| Crystal | Space group | Case | Method | Bulk modulus [GPa] |
|---|---|---|---|---|
| TaWAl10 | P312 | - | HSE06 | 128 |
| Au2Sr2PAs | No. 187 | - | GAM | 50 |
| AuCoNi2Se8 | No. 12 | - | PET-OMat-S (machine-learned potential) | 43 |
| Zn2BaO3 | No. 71 | - | r2SCAN | 128 |
| InPt7 | No. 225 | - | BLYP | 186 |
| V7Sn | I4/mmm | - | r2SCAN | 182 |
| HfZr4C4N | I4/mmm | - | SevenNet-l3i5 (machine-learned potential) | 232 |
| GaMnCo2 | No. 123 | P4/mmm starting geometry (form 2) | PBEsol | 214 |